Simulation summary

compound; theory; remark; result
copper germanium telluride (010)/cubic germanium telluride (110) interface; r2SCAN+rVV10; this method failed a lab check: work of separation; interface separation energy 0.68 J/m^2
diyttrium carbide (0001)/germanium selenide (100) interface; r2SCAN+rVV10; -; "minimum interfacial distance 2.83 Å; dipole-induced potential shift at the interface 0.05 eV"
amorphous Ge0.9Si0.1O2 on 4H-SiC; r2SCAN with hybrid band edges; a learned potential made the glass; valence band discontinuity (barrier for holes from 4H-SiC into Ge₀.₉Si₀.₁O₂) 3.931 eV
junction between strontium titanate and BiSc₀.₇₅Al₀.₂₅O₃, pseudomorphic on SrTiO₃(001); a dielectric-dependent hybrid + spin-orbit coupling; -; "valence band offset (SrTiO3 relative to BiSc0.75Al0.25O3) -0.722 eV; calculated E_g(SrTiO₃) 3.447 eV; calculated E_g(BiSc0.75Al0.25O3) 3.411 eV"
copper(001) on top of Al-terminated Nb₂AlC(0001); r2SCAN+rVV10; this method failed its lab check; "work of interfacial separation per unit area 3.69 J/m^2; effective work of adhesion min(W_sep, 2γ_metal) 3.69 J/m^2; contact angle θ 34 °"
AuSn(10-11)/gallium arsenide (110) interface; r2SCAN+rVV10; this method failed a lab check: work of separation; interface separation energy 0.95 J/m^2
boron arsenate (100) covered by iron platinum (100); r2SCAN+rVV10 with HSE06 band edges; this method failed a lab check: a barrier's change between two metals on one substrate; "electron injection barrier 2.12 eV; hole injection barrier 4.62 eV"
P4/mbm Nb3B2(110) on Fm-3m Ag(111); r2SCAN+rVV10; -; "interface separation energy 2.86 J/m^2; minimum interfacial distance 2.68 Å; ΔΦ (Nb₃B₂ relative to Ag) 0.29 eV"
vertical tin disulfide/phosphorene heterostructure of monolayers; r2SCAN+rVV10 with HSE06 band edges; unreliable, as it has next to no gap; conduction band offset (SnS₂ relative to phosphorene) -0.934 eV
tungsten mononitride in contact with β-Ga₂O₃(010); r2SCAN with HSE06 band edges; this method failed its lab check; "electron injection barrier 0.54 eV; hole injection barrier 3.65 eV"
a-La₀.₇Ca₀.₃O₁.₃₅/gallium nitride heterojunction; r2SCAN; a learned potential made the glass; "insulator mass density ρ 5.060 g/cm^3; electronic dielectric constant of the gate insulator 3.830"
P63mc CdS(11-20) on Pnma GeS(100); r2SCAN+rVV10; -; "interface separation energy 0.30 J/m^2; minimum interfacial distance 2.88 Å; dipole-induced potential shift at the interface 0.42 eV"